| crystal | space group | case | method | remark | result |
|---|---|---|---|---|---|
| Al₂SiO₅ | #58 | Cl_O center, site 4g at 0.42 0.64 0, in the growth that favours it most | r2SCAN with HSE06 band edges | - | defect formation energy of the +1 charge state for EF at the valence band edge -1.86 eV; defect formation energy of the 0 charge state for EF at the valence band edge 3.68 eV; defect formation energy of the -1 charge state for EF at the valence band edge 7.51 eV |
| NaGaH₄ | #63 | (100) surface, H termination above NaGaH₂ | r2SCAN meta-GGA | - | half the trace of the surface stress tensor (tensile positive) 0.2 N/m |
| CuTaS₃ | #62 | (101) surface, Cu termination above S, from the bulk band edges | HSE06 hybrid DFT | - | IP 5.71 eV |
| ZnInPS | #160 | V_P center | r2SCAN with HSE06 band edges | further charges may be stable | ZPL for capture of a valence-band hole (initial charge state 0) 0.88 eV; reorganisation energy λ for hole capture by a centre of charge 0 0.27 eV; average phonon energy ⟨ħω⟩ for hole trapping at a defect of charge 0 24 meV; HR factor S, lower limit (h⁺ capture, charge state 0) 11.1; classical barrier height Eb for nonradiative h⁺ capture at q = 0 0.35 eV; photoluminescence peak energy for radiative recombination of a valence-band hole with the defect in charge state 0 0.61 eV |
| ThCoGa | #189 | (11-21) surface, 2 Co termination above 2 Th | r2SCAN meta-GGA | - | work function Φ 3.28 eV |
| CrAu₄ | #87 | (101) surface, Au termination above Au and Cr | r2SCAN meta-GGA | - | sphere-integrated magnetisation of the outermost chromium atoms 3.79 Bohr magnetons |
| L12 LaPd3 | Pm-3m | (110) surface, ending in half a plane of Pd over LaPd | r2SCAN meta-GGA | - | half the trace of the surface stress tensor (tensile positive) 1.2 N/m |
| BaY₂Te₄ | #62 | self-localized electron | r2SCAN+rVV10 | no self-trapped carrier was found | EST 0.00 eV |
| MgO | Fm-3m | interstitial Zn | r2SCAN with HSE06 band edges | further charges may be stable | 300 K emission peak width (FWHM) for capture of a VBM hole by the +1 charge state 0.75 eV |
| hexagonal Li2O2 | P63/mmc | N on O's site | r2SCAN with HSE06 band edges | - | 300 K emission peak width (FWHM) for capture of a VBM hole by the -1 charge state 0.85 eV |
| monoclinic LaTaO₄ | - | N_O center, site 4e at 0.33 0.67 0.95 | r2SCAN with HSE06 band edges | - | unpaired-electron count n_unp at a net charge of +3 2; unpaired-electron count n_unp at a net charge of +2 1; unpaired-electron count n_unp at a net charge of +1 0.00; unpaired-electron count n_unp at a net charge of -1 0.00 |
| stannite Cu₂CdSiTe₄ | - | P_Si center | r2SCAN+rVV10 with HSE06 band edges | - | (+/0) thermodynamic transition level above the valence band edge 0.63 eV; (+/0) thermodynamic transition level below the conduction band edge 0.67 eV; (0/-) thermodynamic transition level above the valence band edge 1.03 eV; (0/-) thermodynamic transition level below the conduction band edge 0.27 eV |